Calculated properties

Within DFT-LDA, a zirconium-for-hafnium substitution in a sheet of SnGeHf₂O₆ (1 in 6) is found to have a calculated widest gap in the density of states around EF of 2.943 eV and a calculated energy gap between occupied and unoccupied states of 2.943 eV.
Within PET-MAD-S 1.6+D3(BJ) (machine-learned potential), BiSbSe₃ (space group R3m) is found to have a mean atomic volume of 28 Å3/atom.
The (11-20) face of hexagonal tungsten mononitride (space group P-6m2) (4.3 Å film) was studied in DFT (PBEsol), where its surface energy σ equals 2.3 J/m².
A neutral Ta vacancy in TaVN (space group P4/nmm) (24-atom cell, from the pure elements) was studied in DFT (PBEsol), where its defect formation energy equals 3.0 eV.
Within PET-OMat-S (machine-learned potential), Mo₃W₃CoIr (space group R3) is found to have a mean atomic volume of 15 Å3/atom.
AlGa₃P₄ (space group P-43m) was studied in GFN1-xTB (tight binding), where its bulk modulus B equals 70 GPa.
A neutral missing zinc atom (site 2 of 4) in Zn₄S₃Se (space group P3m1) (32-atom cell) was studied in r2SCAN meta-GGA, where its calculated widest gap in the density of states around EF equals 2.368 eV and its calculated energy gap between occupied and unoccupied states equals 0.000 eV.
Within DFT (PBE), a sulfur-for-phosphorus substitution in Al₂NP (space group R-3m) (1 in 7) is found to have a ΔE_sub of -0.7 eV.
The (111) surface of Ag3Pt (space group Pm-3m) (4.6 Å film) was studied in DFT (PBEsol) (remark: doubtful), where its density of electronic states g(E) within roughly 0.2 eV on either side of the Fermi level equals 0.433 states/eV per atom.
Hf₁₂As₂S₁₉Se₃ (space group P1) (close pair) was studied in r2SCAN+D3(BJ), where its shortest As–As distance equals 2.495 angstrom.
A neutral missing indium atom (site 3 of 3) in In₃GaAl₂N₆ (space group P1) (24-atom cell) was studied in DFT (PBEsol) (remark: doubtful: it relaxed to a cell whose proportions differ from the given one's by over 8%), where its cell spin magnetic moment equals 3 μ_B and its largest on-site spin moment equals 0.461 μ_B.
V substituting for Mo in Na2MoO4 (space group I41/amd) (1 in 4) was studied in DFT (PBE), where its ΔE_sub equals 1.5 eV.
Ta substituting for Ti in SrPbTi2O6 (space group P4mm) (25% Ta) was studied in MS2 (remark: doubtful: the moment doesn't fit the electron count, so bands are partly filled on this k-mesh), where its cell spin magnetic moment equals 0.649 μ_B and its largest on-site spin moment equals 0.183 μ_B.
B substituting for C in Ti3AlC (space group R-3m) (1 in 7) was studied in r2SCAN meta-GGA, where its ΔE_sub equals 1.2 eV.
P substituting for O in RuO2 (space group P42/mnm) (1 in 16) was studied in DFT (PBE) (remark: doubtful: it includes the strain energy of another functional's geometry), where its ΔE_sub equals 3.3 eV.
Within PBEsol+D3(BJ), a neutral N vacancy (site 1 of 6) in In7AlN8 (space group Cm) (32-atom cell) is found to have a calculated widest gap in the density of states around EF of 0.909 eV and a calculated energy gap between occupied and unoccupied states of 0.000 eV.
The (11-20) surface of ZrC (space group R3m) (8.2 Å film) was studied in DFT (PBE), where its work function Φ equals 3.3 eV. In experiments on ZrC (Fm-3m), the work function is 3.8 eV.
Within DFT-LDA, Pb2STe (space group P4/mmm) (remark: doubtful: the gap is so narrow that the bands may be crossed or inverted) is found to have a calculated band gap of 0.1 eV.
The (10-10) face of D019 MoCo₃ (4.4 Å film) was studied in DFT (PBE), where its average nearest-neighbor distance ⟨dNN⟩ equals 2.441 angstrom, its height difference between the highest and lowest nuclei in the film equals 2.664 angstrom and its shortest interatomic distance d_min equals 2.440 angstrom.
Within r2SCAN+D3(BJ), a neutral missing aluminum atom in Mg₂GaAl₃O₈ (space group R-3m) (28-atom cell, from the pure elements) is found to have a defect formation energy of 12.8 eV.
The (1 0 0) face of dimanganese arsenide (space group P4/nmm) (7.1 Å film) was studied in DFT (PBEsol), where its average nearest-neighbor distance ⟨dNN⟩ equals 2.420 angstrom, its height difference between the highest and lowest nuclei in the film equals 5.556 angstrom and its shortest interatomic distance d_min equals 2.397 angstrom.
Within DFT (PBEsol), InAlO₃ (space group R32) (remark: doubtful: it includes the strain energy of another functional's geometry) is found to have a formation enthalpy of -2.3 eV per atom.
Within optB88-vdW, the (11-20) face of RbPb₂AsBr₂ (space group P-6m2) (8.6 Å film) is found to have an EA of 3.2 eV.
An arsenic-for-sulfur substitution in HfReS₂Se₂ (space group P-6m2) (1 in 8) was studied in PBE+D3(BJ), where its unit-cell edge length a equals 3.420 angstrom, its cell length c equals 12.21 angstrom, its mean dopant–neighbour distance over the 3 closest atoms equals 2.608 angstrom and its relative variation of the volume per atom equals 0.242 %.